DFT results

formula, symmetry, case, theory, remark, result
W2HgSmO8, P-1, -, DD-r2SCANH, 4f levels left out, excess of the least direct gap over the band gap by DD-r2SCANH 0.33 eV
Lu2Ge2O7, Fdd2, -, r2SCANh, without LO-TO splitting, highest zone-center phonon frequency 980 cm⁻¹
ScNbO4, I41md, -, DD-RSH-CAM with spin-orbit coupling, -, calculated excess of the least direct gap over the band gap by DD-RSH-CAM 0.17 eV
AlRu2P, P21, -, r²SCAN, -, formation energy -0.61 eV per atom
Al3GaN4, P-43m, temperature: 300, Boltzmann equation in r2SCAN, -, "mean lattice thermal conductivity at 300 K by the Boltzmann equation in r2SCAN 123.26 W/(m K); lattice thermal conductivity in r2SCAN at 300 K in the worst direction 123.3 W/(m K); ratio of the best direction's lattice thermal conductivity to the worst's at 300 K by the Boltzmann equation in r2SCAN 1.00; mean width of the phonons, as a share of their frequency, at 300 K by the Boltzmann equation in r2SCAN 0.25 %; share of the lattice thermal conductivity that is tunnelling between modes at 300 K by the Boltzmann equation in r2SCAN 0.75 %"
HfNbO4, Cmmm, -, r2SCAN+rVV10, -, volume 12.2 Å³ per atom
CoMnSi4, Cmce, "(110) surface plane, ISPIN = 1", r²SCAN, -, work function 4.96 eV
La2SnO, P4/nmm, -, r2SCAN+rVV10, -, net magnetic moment 0.00 μB per atom
BaLi2SiSe4, I-42m, "temperature: 300, bands: hse06, carriers: holes, doping: 19", "strained cells' levels (r2SCAN, without spin-orbit coupling)", -, holes' deformation potential 1.3 eV
NbTiZrCsO7, P-1, -, r2SCANh, -, calculated least direct gap 4.71 eV; density 4.33 g/cm³
rubidium bismuth molybdate, P21/c, -, r²SCAN, -, bulk modulus 43 GPa
ZnCdAsP, P212121, "temperature: 600, bands: hse06, carriers: holes, doping: 19", phonons at Γ and the response to a field (r2SCAN), -, "static permittivity, as AMSET was given it 23.4; polar phonon's effective energy 20 meV"
tetraphosphorus triselenide, R3m, "temperature: 600, bands: hse06, carriers: holes, doping: 21", r2SCAN's bands fitted to HSE06's (with spin-orbit coupling), -, "band gap of the bands used, in HSE06 with spin-orbit coupling 2.35 eV"
BeTbGe, P63/mmc, -, r²SCAN, -, shear modulus 85 GPa; Young's modulus 198 GPa
Al2NaRbTe4, P4/nbm, -, r2SCAN+rVV10, -, volume 31.4 Å³ per atom
AlNbNi2, Fm-3m, "(110) surface plane, ISPIN = 1", r²SCAN, -, surface energy 2.09 J/m²